DFT results

- V5Ta (#164): HSE06 (remark: doubtful: it includes the strain energy of another functional's geometry) formation energy per atom 0.0 eV/atom
- Pb2CdSnS4 (P2/m): PBEsol average volume per atom 24 Å3/atom
- RuC2 (#59): r²SCAN crystal density 7.295 g/cm3, mean nearest-neighbor separation 1.691 angstrom, cell length a 2.547 angstrom, lattice parameter b 4.303 angstrom, unit cell dimension c 5.196 angstrom, average distance from C to its 3 nearest neighbors 1.473 angstrom
- GaKOTe (#25): r²SCAN formation energy per atom -1.1 eV/atom
- Al2CuLiSe2S2 (#81), 2/2 superlattice: PBEsol average volume per atom 20 Å3/atom
- NbSeTe, isolated sheet, parallel-stacked bilayer with Se in the hollow position: rev-vdW-DF2 (remark: doubtful) work function Φ 5.3 eV
- ScRbSe2 (#160): PBEsol average volume per atom 27 Å3/atom
- CdAgNaSeS (#156), 2/2 superlattice: r²SCAN average volume per atom 23 Å3/atom